DFT results

When an unsupported 10-cation-layer Hf0.5Zr0.5O2 (-111) slab cleaved from the monoclinic P21/c phase (plane-by-plane Hf/Zr ordering, uncovered surfaces) is calculated with r²SCAN+rVV10 (remark: not checked against measurements), the effective coordination number in cation layer 7 (counted from the face with the higher vacuum level) is 6.7, the effective coordination number in cation layer 8 (counted from the face with the higher vacuum level) is 6.7, the effective coordination number in cation layer 9 (counted from the face with the higher vacuum level) is 6.8 and the effective coordination number in cation layer 10 (counted from the face with the higher vacuum level) is 5.8.